{"formula": "chloromagnesite (MgCl2)", "xc": "LDA", "elastic constant C33 [GPa]": 26.37, "elastic constant C44 [GPa]": 5.93, "Poisson's ratio (Hill average)": 0.267}